Task: estimate the PBEsol result for N6 P1 Ta1 Zn4 [Cm, no. 8].
Answer: lowest optical phonon at the zone centre (negative if imaginary) 109.5 cm⁻¹, mean electronic relative permittivity 6.407 and long-wavelength refractive index (mean over directions) 2.531